Calculated properties

Ga3AlAs2Sb2 (P1), Sn substituting for Ga (site 2 of 3), 1 in 12; r2SCAN meta-GGA; cell length a: 4.231 angstrom; cell length b: 7.306 angstrom; c lattice constant: 7.292 angstrom; average of the 4 shortest interatomic distances from the doping site: 2.734 angstrom; change in cell volume per atom: 2.265 %
ZnMnAsO (P4mm), neutral As interstitial, 32-atom cell; r2SCAN+rVV10; DOS spin polarization near E_F: 16.58 %; total spin magnetic moment of the cell: 0.946 Bohr magnetons; maximum atom-resolved spin moment: 4.064 Bohr magnetons